{"compound": "ordered Mg0.5Zn0.5Se(10-12) slab", "space_group": "P3m1", "system": "half a plane of Mg termination above Se, from the bulk band edges", "method": "DFT-HSE06", "conduction band minimum below the vacuum level [eV]": 4.03}
{"compound": "NbN(101) slab", "space_group": "I4_1md", "system": "N termination above Nb, from the bulk band edges", "method": "DFT-r2SCAN", "conduction band minimum below the vacuum level [eV]": 4.11}
{"compound": "lammerite (Cu3(AsO4)2)", "system": "(010)-oriented surface, 2 O termination above Cu, from the bulk band edges", "method": "DFT-HSE06", "conduction band minimum below the vacuum level [eV]": 4.40}
{"compound": "MgGa2SiAs4(102) slab", "space_group": "I-42m", "system": "MgGa2SiAs4 termination above MgGa2SiAs4, from the bulk band edges", "method": "DFT-HSE06", "conduction band minimum below the vacuum level [eV]": 3.93}
{"compound": "ordered CuGa0.5Al0.5Se2(103) slab", "space_group": "I-42m", "system": "half a plane of Cu termination above Se and Al, from the bulk band edges", "method": "DFT-HSE06", "conduction band minimum below the vacuum level [eV]": 4.22}
{"compound": "Bi4SnS7", "space_group": "P-3m1", "system": "(0001) surface, ending in S over Bi, S and Sn, from the bulk band edges", "method": "DFT-HSE06", "conduction band minimum below the vacuum level [eV]": 5.23}
{"compound": "Mn2GeO4", "space_group": "Pbam", "system": "(010) surface, ending in O over Mn, from the bulk band edges", "method": "DFT-HSE06", "conduction band minimum below the vacuum level [eV]": 2.94}
{"compound": "chalcopyrite CuInTe2(101) slab", "system": "Te termination above In, from the bulk band edges", "method": "r2SCAN+rVV10", "conduction band minimum below the vacuum level [eV]": 4.38}
{"compound": "ordered ZnGe0.5Si0.5P2(001) slab", "space_group": "I-4", "system": "half a plane of P termination above ZnGe, from the bulk band edges", "method": "DFT-HSE06", "conduction band minimum below the vacuum level [eV]": 4.05}
{"compound": "ZnCoF6(01-12) slab", "space_group": "R-3", "system": "F termination above 2 F, from the bulk band edges", "method": "r2SCAN+U", "conduction band minimum below the vacuum level [eV]": 8.03}
{"compound": "MoO3(010) slab", "space_group": "Pc", "system": "O termination above half a plane of O and O, from the bulk band edges", "method": "r2SCAN+rVV10", "conduction band minimum below the vacuum level [eV]": 7.51, "expt.": "MoO3 (Pnma): electron affinity = 6.4 eV"}
{"compound": "ordered InAs0.25P0.75(010) slab", "space_group": "Amm2", "system": "In2P2 termination above In2AsP, from the bulk band edges", "method": "DFT-HSE06", "conduction band minimum below the vacuum level [eV]": 4.34}